Relaxed structures from a DFT study of Ni on In's site at the P core of the 30° Shockley partial in InP (F-43m)

They can include metastable forms and reference structures, such as a clean host or a free molecule. Learned potentials proposed many of the starting structures, and made any amorphous part.

The defect in the dipole's cell (In287NiP288, charge -2, net moment 1 μB), relaxed in r2SCAN:
576
Lattice="22.3452 -20.4671 0.9988 21.172 20.4671 -0.9253 0 0 16.707" pbc="T T T"
P 13.007 9.783 -0.406
In 27.554 7.242 -0.251
In 15.435 10.626 -0.274
In 29.919 10.699 -0.326
P 17.892 6.384 -0.228
P 25.148 6.383 -0.193
In 20.311 7.228 -0.19
P 20.29 9.783 -0.204
P 27.527 9.795 -0.249
In 22.707 10.636 -0.196
P 15.47 13.19 -0.248
P 22.715 13.19 -0.155
In 17.897 14.041 -0.169
In 25.127 14.051 -0.179
In 25.216 3.828 -0.135
P 17.971 16.599 -0.075
P 25.177 16.599 -0.096
In 20.401 17.467 -0.052
In 15.82 0.422 0.036
In 22.932 0.416 0.022
P 13.502 -0.506 0.143
In 27.994 -2.978 0.233
In 13.467 -3.079 0.287
P 30.53 -7.23 0.391
P 32.976 -3.741 0.368
In 11.19 -6.421 0.517
In 32.95 -6.322 0.483
P 8.763 -7.239 0.649
P 11.143 -3.931 0.739
In 6.434 -3.016 0.831
In 35.419 -2.927 0.851
P 6.405 -0.443 0.89
In 4.086 0.459 1.002
P 42.965 -0.44 1.103
In 40.574 0.423 1.17
P 35.62 -0.394 1.282
P 4.411 3.002 1.251
In 6.875 3.803 1.323
P 6.925 6.373 1.425
In 35.925 3.892 1.52
P 35.967 6.441 1.559
In 9.361 7.195 1.615
P 9.941 -0.967 1.695
P 11.856 2.846 1.714
P 33.52 3.13 1.69
In 31.145 7.304 1.706
P 31.132 9.843 1.736
In 11.796 10.668 1.663
In 14.257 3.776 1.84
P 14.232 6.35 1.761
P 28.763 6.393 1.829
In 16.653 7.21 1.849
P 16.651 9.774 1.824
In 26.337 10.677 1.844
In 28.824 3.835 1.889
P 21.53 6.384 1.904
In 23.943 7.242 1.894
P 23.926 9.799 1.886
In 19.073 10.628 1.882
P 19.096 13.187 1.922
P 26.364 13.232 1.883
In 21.515 14.045 1.94
P 31.263 -0.452 1.978
P 19.18 2.976 1.951
P 26.426 2.973 1.957
In 21.591 3.827 1.967
P 21.575 16.602 2.033
In 23.998 17.46 2.004
P 24.172 -0.44 2.107
In 12.114 0.282 2.136
In 19.33 0.424 2.131
In 26.571 0.419 2.07
P 16.937 -0.43 2.182
P 19.531 -17.483 2.3
In 21.94 -16.621 2.253
P 22.007 -14.061 2.337
In 24.425 -13.213 2.343
In 21.988 -6.391 2.338
P 21.924 -3.836 2.261
In 17.073 -2.986 2.296
In 24.335 -2.992 2.268
In 33.508 0.663 2.333
In 17.198 -13.188 2.399
P 24.445 -10.652 2.372
P 17.199 -10.636 2.426
In 19.605 -9.79 2.376
In 26.867 -9.81 2.417
P 19.58 -7.235 2.356
P 26.856 -7.249 2.384
In 14.735 -6.39 2.449
P 14.695 -3.843 2.4
P 29.231 -3.838 2.355
In 31.652 -2.949 2.393
In 29.278 -6.397 2.459
Ni 9.97 -3.088 2.466
P 31.728 -10.69 2.56
In 12.372 -9.789 2.569
P 12.351 -7.257 2.617
P 34.165 -7.221 2.599
In 7.591 -6.269 2.734
In 36.601 -6.401 2.828
P 7.827 -3.736 2.797
In 7.948 0.342 2.793
P 36.662 -3.84 2.921
In 39.112 -3.009 3.02
P 2.978 -0.442 3.104
P 39.371 -0.459 3.239
In 0.598 0.431 3.165
In 36.981 0.376 3.352
P 8.139 2.892 3.388
P 37.097 2.961 3.572
In 10.579 3.705 3.733
P 10.586 6.299 3.724
In 34.772 7.279 3.666
In 32.378 3.993 3.807
P 32.343 6.519 3.797
In 12.998 7.202 3.829
P 13.007 9.781 3.77
In 29.928 10.694 3.83
P 17.884 6.368 3.949
In 27.557 7.252 3.917
P 27.529 9.803 3.921
In 15.432 10.633 3.901
P 15.459 13.198 3.929
P 15.513 2.955 3.963
P 30.033 2.971 3.964
In 17.934 3.807 4.022
In 25.214 3.829 4.037
P 25.152 6.385 3.979
In 20.303 7.221 3.985
P 20.291 9.78 3.97
In 22.707 10.639 3.974
P 22.727 13.196 4.015
In 17.886 14.041 4.012
In 25.142 14.066 3.973
In 30.12 0.392 4.106
P 22.812 2.972 4.062
P 17.949 16.599 4.116
P 25.213 16.621 4.064
In 20.375 17.462 4.129
P 20.577 -0.437 4.204
P 27.73 -0.45 4.196
In 15.619 0.4 4.226
In 22.967 0.42 4.186
P 23.133 -17.474 4.339
In 25.559 -16.617 4.345
In 20.706 -2.991 4.344
In 18.318 -16.627 4.397
P 25.631 -14.056 4.436
In 20.796 -13.208 4.43
P 23.206 -7.242 4.434
In 18.367 -6.392 4.448
P 18.31 -3.84 4.376
P 25.561 -3.846 4.376
P 10.898 -3.714 4.428
In 13.34 -3.038 4.429
In 27.98 -2.993 4.418
P 13.201 -0.465 4.356
P 18.388 -14.064 4.474
In 28.06 -13.218 4.502
P 28.093 -10.651 4.517
P 20.811 -10.648 4.462
In 15.995 -9.791 4.527
In 23.225 -9.801 4.457
P 15.971 -7.245 4.518
In 25.625 -6.403 4.461
P 32.991 -3.729 4.543
P 13.598 -10.651 4.622
In 30.521 -9.8 4.628
P 30.534 -7.224 4.567
In 11.108 -6.26 4.657
In 32.955 -6.314 4.658
P 8.742 -7.236 4.794
In 6.49 -3.025 4.838
In 35.46 -2.969 5.021
P 6.746 -0.443 4.983
In 4.323 0.416 5.13
In 33.594 0.656 5.131
P 42.884 -0.443 5.294
In 40.497 0.427 5.374
P 4.449 2.979 5.415
P 35.84 -0.47 5.485
In 6.897 3.799 5.458
P 6.935 6.371 5.587
In 35.951 3.899 5.679
P 35.975 6.446 5.743
In 9.367 7.195 5.781
In 11.796 10.669 5.837
P 11.834 2.875 5.918
P 33.563 3.106 5.864
P 14.228 6.352 5.942
In 31.138 7.312 5.902
P 31.124 9.849 5.911
In 14.259 3.781 6.025
In 28.812 3.839 6.03
P 28.756 6.396 6
In 16.653 7.211 6.024
P 16.651 9.775 5.996
In 26.316 10.635 6.017
P 19.183 2.971 6.122
P 26.416 2.973 6.13
In 21.593 3.819 6.141
P 21.525 6.375 6.078
In 23.937 7.226 6.067
P 23.906 9.78 6.061
In 19.075 10.626 6.055
P 19.101 13.186 6.093
P 26.306 13.183 6.06
In 21.52 14.047 6.107
P 31.468 -0.38 6.181
P 21.584 16.605 6.197
In 24.005 17.477 6.153
P 16.955 -0.442 6.271
P 24.145 -0.445 6.3
In 19.345 0.418 6.263
In 26.534 0.419 6.27
In 21.925 -16.618 6.431
P 21.92 -3.839 6.447
In 17.056 -2.997 6.437
P 19.513 -17.48 6.477
P 22.001 -14.058 6.514
In 24.417 -13.202 6.52
P 24.446 -10.642 6.548
P 19.579 -7.236 6.541
In 21.988 -6.394 6.52
P 14.665 -3.858 6.495
P 29.259 -3.815 6.529
In 24.331 -2.995 6.45
In 12.084 0.372 6.542
In 17.205 -13.186 6.576
P 17.201 -10.634 6.611
In 19.607 -9.79 6.557
In 26.87 -9.8 6.596
P 26.866 -7.237 6.561
In 14.739 -6.405 6.602
In 29.291 -6.379 6.635
In 31.681 -2.905 6.569
P 31.73 -10.691 6.734
In 12.369 -9.802 6.698
P 12.344 -7.263 6.681
P 34.163 -7.22 6.776
In 9.967 -3.146 6.772
In 7.54 -6.428 6.898
In 36.598 -6.403 7.018
P 7.537 -3.889 6.986
P 36.649 -3.845 7.129
In 39.091 -2.994 7.21
P 3.012 -0.425 7.185
In 7.692 0.42 7.209
In 0.621 0.432 7.279
P 39.311 -0.441 7.464
In 36.92 0.455 7.607
P 8.093 2.951 7.583
P 9.932 -0.671 7.718
P 37.097 3.011 7.764
In 34.758 7.292 7.842
In 10.56 3.729 7.937
P 10.576 6.316 7.904
P 13.008 9.787 7.947
In 32.363 3.911 7.955
P 32.35 6.463 7.963
In 12.995 7.21 8.007
In 29.912 10.658 8.014
P 15.549 2.97 8.138
P 29.997 3.004 8.129
P 17.894 6.385 8.125
In 27.549 7.227 8.099
P 20.287 9.783 8.148
P 27.515 9.78 8.1
In 15.437 10.629 8.078
P 15.471 13.192 8.106
In 30.175 0.457 8.21
P 22.807 2.967 8.242
In 17.959 3.83 8.194
In 25.213 3.821 8.217
P 25.142 6.376 8.159
In 20.312 7.227 8.161
In 22.703 10.633 8.153
P 22.706 13.188 8.195
In 17.898 14.042 8.184
In 25.118 14.042 8.156
P 25.141 16.596 8.243
P 27.782 -0.433 8.343
P 17.971 16.6 8.28
In 20.4 17.468 8.302
P 20.527 -0.433 8.389
In 15.844 0.43 8.38
In 22.93 0.413 8.374
P 23.14 -17.475 8.504
In 25.568 -16.62 8.498
P 18.276 -3.832 8.544
In 20.682 -2.987 8.517
P 13.513 -0.49 8.482
In 18.33 -16.618 8.584
P 25.633 -14.059 8.601
In 20.8 -13.205 8.611
P 20.818 -10.646 8.64
In 23.23 -9.798 8.636
P 23.215 -7.24 8.611
In 18.353 -6.387 8.625
In 25.632 -6.395 8.637
P 25.575 -3.838 8.551
In 13.532 -3.052 8.626
In 27.994 -2.978 8.587
P 18.392 -14.058 8.655
In 28.065 -13.228 8.668
P 28.093 -10.659 8.691
In 15.979 -9.789 8.704
P 15.949 -7.236 8.695
P 30.53 -7.229 8.744
P 32.976 -3.74 8.722
P 13.568 -10.622 8.798
In 30.52 -9.806 8.803
In 11.183 -6.556 8.83
In 32.951 -6.322 8.837
P 11.204 -4.044 8.801
P 8.739 -7.274 8.975
In 6.37 -3.012 9.081
In 35.419 -2.927 9.205
P 6.403 -0.445 9.221
In 4.072 0.46 9.346
P 42.966 -0.439 9.456
In 40.573 0.423 9.523
P 35.618 -0.393 9.636
P 4.411 3.001 9.601
In 6.869 3.821 9.66
P 6.923 6.384 9.776
In 35.924 3.894 9.875
P 35.965 6.445 9.916
P 9.977 -0.653 9.965
P 33.519 3.132 10.045
In 9.362 7.198 9.968
In 11.797 10.67 10.017
P 11.889 2.912 10.07
P 14.243 6.378 10.115
In 31.145 7.298 10.059
P 31.129 9.84 10.089
In 14.295 3.816 10.195
In 28.824 3.832 10.242
P 28.761 6.391 10.183
In 16.666 7.224 10.204
In 23.936 7.228 10.248
P 16.656 9.785 10.178
P 23.907 9.783 10.239
In 19.078 10.633 10.236
In 26.318 10.636 10.197
P 26.311 13.188 10.234
P 31.262 -0.451 10.332
P 19.179 2.975 10.305
P 26.424 2.972 10.31
In 21.59 3.821 10.321
P 21.524 6.377 10.257
P 19.098 13.192 10.276
In 21.517 14.046 10.294
In 26.57 0.417 10.423
P 21.577 16.604 10.388
In 23.996 17.466 10.362
P 16.939 -0.429 10.534
P 24.17 -0.441 10.461
In 12.241 0.392 10.489
In 19.335 0.423 10.484
In 21.939 -16.621 10.605
P 21.921 -3.836 10.61
In 17.087 -2.985 10.645
In 24.333 -2.993 10.62
P 19.53 -17.483 10.654
P 22.006 -14.061 10.69
In 24.424 -13.213 10.696
P 24.445 -10.652 10.726
In 19.605 -9.791 10.729
P 19.58 -7.236 10.708
P 26.856 -7.248 10.738
In 21.989 -6.391 10.691
P 14.697 -3.847 10.75
P 29.232 -3.838 10.709
In 31.652 -2.949 10.747
In 33.507 0.665 10.687
In 17.197 -13.189 10.753
P 17.198 -10.637 10.78
In 26.867 -9.809 10.771
In 14.745 -6.401 10.799
In 29.279 -6.396 10.813
In 9.976 -3.118 10.82
P 31.729 -10.688 10.914
In 12.374 -9.806 10.923
P 12.351 -7.261 10.964
P 34.166 -7.219 10.953
In 7.545 -6.428 11.077
P 7.564 -3.88 11.136
In 36.602 -6.4 11.182
In 7.836 0.413 11.154
P 36.663 -3.839 11.275
In 39.113 -3.009 11.375
P 2.981 -0.438 11.457
In 0.595 0.432 11.518
P 39.371 -0.458 11.593
In 36.981 0.376 11.705
P 8.139 2.922 11.734
P 37.097 2.961 11.926
In 34.769 7.286 12.024
In 10.597 3.713 12.106
P 10.585 6.304 12.079
P 13.008 9.785 12.125
In 32.378 3.996 12.162
P 32.341 6.523 12.154
In 13 7.207 12.187
In 29.93 10.677 12.193
P 15.521 2.965 12.321
P 30.033 2.973 12.319
P 17.887 6.373 12.304
P 25.152 6.383 12.334
In 20.306 7.223 12.341
In 27.558 7.247 12.274
P 20.291 9.782 12.325
P 27.528 9.8 12.277
In 15.433 10.635 12.257
In 22.708 10.639 12.333
P 15.46 13.2 12.284
In 25.142 14.058 12.344
P 22.812 2.972 12.417
In 17.944 3.813 12.379
In 25.214 3.827 12.391
P 22.726 13.197 12.372
In 17.888 14.042 12.368
P 25.209 16.618 12.422
In 22.968 0.42 12.541
In 30.12 0.393 12.46
P 17.953 16.6 12.471
In 20.381 17.462 12.489
P 20.576 -0.436 12.56
P 27.73 -0.449 12.55
In 15.643 0.414 12.588
P 23.133 -17.475 12.692
In 25.557 -16.618 12.697
P 18.311 -3.838 12.729
P 25.56 -3.845 12.729
In 20.709 -2.99 12.695
P 13.212 -0.439 12.721
In 18.318 -16.627 12.751
P 18.388 -14.064 12.828
P 25.63 -14.057 12.789
In 20.796 -13.208 12.784
P 20.811 -10.648 12.816
In 23.225 -9.8 12.81
P 23.206 -7.242 12.788
In 18.37 -6.391 12.8
In 25.625 -6.402 12.815
In 13.459 -2.996 12.824
In 27.98 -2.992 12.771
In 28.058 -13.215 12.856
P 28.092 -10.649 12.871
In 15.995 -9.793 12.88
P 15.973 -7.246 12.87
P 30.534 -7.224 12.921
P 32.991 -3.729 12.896
P 13.593 -10.639 12.987
In 30.521 -9.8 12.983
In 11.119 -6.338 13.034
In 32.955 -6.314 13.012
P 11.045 -3.759 13.06
P 8.735 -7.245 13.163
In 6.467 -3.001 13.286
In 35.46 -2.969 13.375
P 6.746 -0.437 13.354
In 4.308 0.418 13.495
In 33.594 0.657 13.485
P 42.886 -0.443 13.648
In 40.498 0.427 13.727
P 35.839 -0.47 13.838
P 4.447 2.979 13.768
In 6.89 3.803 13.823
P 6.934 6.373 13.939
In 35.951 3.901 14.032
P 35.975 6.448 14.096
In 9.367 7.196 14.141
P 33.563 3.107 14.218
In 11.796 10.669 14.193
P 11.837 2.872 14.279
P 14.229 6.354 14.297
In 31.139 7.32 14.261
P 31.126 9.859 14.279
In 14.26 3.782 14.386
In 28.813 3.843 14.386
P 21.527 6.378 14.433
P 28.758 6.401 14.358
In 16.653 7.212 14.379
In 23.94 7.228 14.423
P 16.652 9.776 14.351
P 23.909 9.782 14.417
In 19.076 10.628 14.412
In 26.32 10.637 14.378
P 19.104 13.187 14.449
P 26.313 13.186 14.424
P 31.468 -0.38 14.534
P 19.185 2.975 14.481
P 26.417 2.975 14.485
In 21.595 3.822 14.497
In 21.524 14.048 14.468
In 24.022 17.475 14.533
P 16.958 -0.437 14.636
In 19.347 0.422 14.621
In 26.535 0.421 14.625
P 21.596 16.606 14.554
P 24.145 -0.443 14.654
P 19.514 -17.48 14.831
In 21.926 -16.618 14.786
P 21.921 -3.837 14.8
In 17.082 -2.991 14.806
In 24.332 -2.994 14.804
P 22.001 -14.058 14.867
In 17.205 -13.184 14.929
In 24.417 -13.202 14.875
P 24.446 -10.642 14.902
In 19.607 -9.789 14.91
P 19.578 -7.234 14.895
P 26.866 -7.238 14.915
In 21.988 -6.392 14.873
P 14.699 -3.853 14.885
P 29.258 -3.815 14.882
In 31.681 -2.905 14.922
In 12.064 0.368 14.93
P 17.201 -10.633 14.965
In 26.87 -9.801 14.952
In 14.747 -6.401 14.954
In 29.29 -6.379 14.989
P 31.73 -10.691 15.089
In 12.367 -9.781 15.071
P 12.347 -7.238 15.079
P 34.163 -7.22 15.13
In 7.549 -6.425 15.289
In 36.598 -6.404 15.372
P 7.546 -3.889 15.38
In 9.972 -3.119 15.371
P 36.649 -3.845 15.482
P 3.012 -0.426 15.549
In 39.092 -2.995 15.564
In 0.621 0.431 15.635
In 7.701 0.418 15.602
P 39.312 -0.441 15.817
P 8.088 2.954 15.935
In 36.921 0.455 15.96
P 9.933 -0.637 16.129
P 37.098 3.01 16.116
In 34.759 7.295 16.196
In 10.556 3.718 16.302
In 32.363 3.913 16.309
P 10.574 6.309 16.259
P 32.351 6.464 16.318
In 12.992 7.204 16.365
P 15.544 2.965 16.494
P 29.998 3.005 16.483
In 30.176 0.458 16.564
P 22.811 2.971 16.597
In 17.952 3.829 16.551
P 20.53 -0.431 16.745
P 27.782 -0.432 16.696
P 23.141 -17.476 16.857
In 18.331 -16.617 16.937
In 25.569 -16.621 16.859
P 18.287 -3.83 16.911
P 25.574 -3.837 16.904
In 20.689 -2.985 16.875
P 18.392 -14.057 17.008
P 25.634 -14.059 16.954
In 20.8 -13.204 16.965
In 28.067 -13.233 17.027
P 28.093 -10.662 17.046
P 20.817 -10.645 16.993
In 23.23 -9.797 16.989
P 23.214 -7.239 16.965
In 18.351 -6.386 16.98
In 25.632 -6.395 16.99
In 15.979 -9.783 17.058
P 15.949 -7.232 17.052
P 13.571 -10.62 17.156
In 30.519 -9.806 17.158
